According to SCAN, SrLaTiO4 in I4mm has a calculated energy gap of 0.00 eV.